First-principles data

crystal	symmetry	system	method	remark	result
alpha-Al2O3	-	substitutional sulfur on the oxygen site (S(O)), total magnetization (μB): 0 for q = +4, 1 for q = +3	HISS	it has rearranged away from the named sites; one charge is never the lowest (negative U); an unsure charge correction; such values missed their lab check	emission width at 0 K (hole capture at charge +3) 0.89 eV
baddeleyite-type HfO2	-	substitutional selenium on the oxygen site (Se(O)), O site with Hf coordination number 3 and average bond distance 2.08 Å, supercell moment 0 μB for charge +2, 1 μB for charge +1	HSE	it has rearranged away from the named sites; one charge is never the lowest (negative U); such values missed their lab check	emission width at 0 K (electron capture at charge +2) 0.59 eV
beta-Si3N4	-	substitutional germanium on the nitrogen site (Ge(N)), 3-fold Si-coordinated N site, mean distance 1.73 Å, total magnetic moment 1 μB for q = 0 and 0 μB for q = -1, metastable configuration for q = -1	r²SCAN	one charge is never the lowest (negative U); such values missed their lab check	emission width at 0 K (hole capture at charge -1) 0.58 eV
diamond cubic Si	Fd-3m	vacancy complexed with hydrogen at an interstitial site (V(Si)–H(i)), total magnetization (μB): 1 for q = 0, 2 for q = -1	HISS	the spin is unsure; such values missed their lab check	emission width at 0 K (electron capture at charge 0) 0.14 eV
hexagonal GaN	-	vacancy on the gallium sublattice (V(Ga)), spin magnetic moments of 0 and 1 μB in charge states +1 and 0, respectively, metastable in charge state 0	HISS	the spin is unsure; may be a broken-symmetry spin state; such values missed their lab check	emission width at 0 K (electron capture at charge +1) 0.42 eV; emission width at 0 K (hole capture at charge 0) 0.43 eV
α-quartz SiO2	-	silver at an interstitial site (Ag(i)), spin magnetic moments of 1 and 0 μB in charge states 0 and -1, respectively, metastable in charge state 0	HSE	one charge is never the lowest (negative U); such values missed their lab check	emission width at 0 K (electron capture at charge 0) 0.63 eV; emission width at 0 K (hole capture at charge -1) 0.60 eV
4H-SiC	-	substitutional magnesium on the silicon site complexed with a vacancy on the carbon sublattice (Mg(Si)–V(C)), on a hexagonal Si lattice site and a quasi-cubic C lattice site, total spin moment 1 μB in the +1 charge state and 0 μB in the 0 charge state	r²SCAN	such values missed their lab check	emission width at 0 K (electron capture at charge +1) 0.38 eV
zinc-blende SiGe	F-43m	N on Si's site, an ordered alloy, net spin 0 μB at charge +1 and 1 μB at charge 0	HSE	such values missed their lab check	emission width at 0 K (electron capture at charge +1) 0.08 eV; emission width at 0 K (hole capture at charge 0) 0.08 eV
diamond-cubic Ge	Fd-3m	substitutional carbon impurity complexed with hydrogen at an interstitial site (C(Ge)–H(i)), spin magnetic moments of 1 and 0 μB in charge states 0 and -1, respectively, metastable in charge state -1	DD-r²SCAN	such values missed their lab check	emission width at 0 K (hole capture at charge -1) 0.14 eV
3C-GaP	-	substitutional gold on the gallium site (Au(Ga)), total magnetization (μB): 1 for q = -1, 0 for q = -2	DD-r²SCAN	such values missed their lab check	emission width at 0 K (electron capture at charge -1) 0.13 eV; emission width at 0 K (hole capture at charge -2) 0.13 eV
zinc-blende GaAs	F-43m	Cr on Ga's site, net spin 2 μB at charge +1 and 3 μB at charge 0	HSE	may be a broken-symmetry spin state; such values missed their lab check	emission width at 0 K (electron capture at charge +1) 0.11 eV